Simulation summary

Formula & System & Functional & Remark & ⁷¹Ga NMR quadrupolar coupling parameter C_Q [MHz] & EFG asymmetry parameter η \\
\hline
reduced-density amorphous InGaZnO$_4$ (ρ = 4.75 g cm⁻³) & Ga atom (bonded to 4 O at 1.82 to 1.97 Å), defect-free, melt-quenched sample 1 & DFT-r2SCAN & such values missed their lab check; a learned potential made the glass & 18.9 & 0.41 \\